Computed values

Cd$_{4}$TeS$_{3}$ (P-43m, no. 215) by WC (remark: doubtful: it includes the strain energy of another functional's geometry) -> E$_{mix}$ (ref. CdTe and CdS, both F-43m) 30.94 meV atom⁻¹